At the HSE06 level, Mg2AgRb3Cl9 (P-3m1) shows a calculated band gap of 0.33 eV.